Crystal & System & Method & Remark & ¹⁷O quadrupole coupling constant (C_Q) [MHz] \\
\hline
amorphous InGaZnO4 (cooled at 270 K/ps) & O atom (bonded to 3 In and 1 Zn; 3.90 Å from the defect) at interstitial H (charge +1; as a hydroxyl; nearest metals Zn at 2.6 Å, Zn at 2.6 Å, Zn at 2.7 Å, In at 2.9 Å and Ga at 3.1 Å) & HSE06 on r2SCAN geometries & such values missed their lab check; a learned potential made the glass & -3.25 \\